First-principles data

1. a Si vacancy near the interface of SiO2 on 4H-SiC(11-20), 2.2 Å into the 4H-SiC from interface 2, at a site bonded to 4 C: HSE06 hybrid DFT (remark: one site in one model; a metastable level; the defect moves or rebonds away from this site; includes a wider rearrangement of the stack; this method missed its lab check) optical transition level for charge +1 → 0 above EV of 4H-SiC 2.98 eV, relaxation energy after the vertical transition from charge +1 to 0 0.47 eV, optical transition level for charge 0 → +1 above EV of 4H-SiC 1.73 eV, relaxation energy after the vertical transition from charge 0 to +1 0.78 eV, mass-weighted displacement ΔQ between charge states +1 and 0 1.3 amu^½ Å